Calculated properties

Task: estimate the HSE06 result for In12 Ir1 Li10 Pd8 Rh1 (F-43m, cubic).
Answer: calculated E_gap 0.0 eV

Q: What does r2SCAN give for B1 C1 Ca1 O6 Y1 (P2/c, monoclinic)?
A: The ΔEf is -2.9 eV per atom.

Q: What does r2SCAN give for Nb2 O5 (P4_2/m, tetragonal)?
A: The average surface energy γ_avg of the Wulff particle is 0.60 J m-2, the fractional area of the dominant set of symmetry-equivalent faces on the Wulff polyhedron is 74 %, the flatness of the Wulff construction is 1, the elongation of the crystal's equilibrium form is 2.04 and the nanoparticle formation energy (size 5 nm) is -2.742 eV per atom.

Task: estimate the r2SCAN result for Ag13 Au2 Cu1 Pt8 (Cm, monoclinic).
Answer: cell volume per atom 16 Å³/atom

Task: estimate the r2SCAN result for Ba2 Li1 Sc1 Si2 (P-4m2, tetragonal).
Answer: theoretical density 3.75 g/cm3, energy relative to competing phases -7 meV per atom and atomization energy per atom 3.70 eV per atom

Q: What does r2SCAN+rVV10 give for Pb6 S5 (C2/m, monoclinic)?
A: The net magnetization is 0.0 μB/atom.

Task: estimate the r2SCAN+rVV10 result for Ag3 As2 Cs7 I6 Rb2 (R-3m, rhombohedral).
Answer: net magnetization 0.0 μB/atom

Q: What does r2SCAN give for Al1 Re2 Rh2 Si2 Ti2(110) (I4/mmm, tetragonal) (slab: large)?
A: The r2SCAN Ead(H2O) is -0.93 eV, the r2SCAN Ead(NH3) is -1.22 eV and the r2SCAN adsorption energy difference (H2O minus NH3) is 0.29 eV.

Task: estimate the r2SCAN result for Al4 Bi1 Mn5 (P4/nmm, tetragonal).
Answer: theoretical density 6.03 g/cm3, energy relative to competing phases 69 meV per atom, atomization energy per atom 3.48 eV per atom and density of states at the Fermi level 0.45 per eV per atom

Task: estimate the HSE06 result for O15 Pb5 Ta4 (P-3c1, trigonal).
Answer: calculated E_gap 3.9 eV

Task: estimate the r2SCAN+rVV10 result for Al1 F6 H1 Sr2 (Pnma, orthorhombic).
Answer: theoretical density 3.67 g/cm3, energy relative to competing phases 57 meV per atom and atomization energy per atom 5.11 eV per atom

Q: What does r2SCAN give for Ni1 Pt1 Zn2 (P4/mmm, tetragonal)?
A: The cell volume per atom is 13 Å³/atom.